compound & space group & method & remark & formation energy from the elements [eV atom⁻¹] \\
\hline
Pt3Se10SnZr & P3m1 & vdW-DF-C09 & doubtful: it includes the strain energy of another functional's geometry & -0.54 \\
Ca3FeMn2O9 & P3m1 & PBEsol & - & -2.18 \\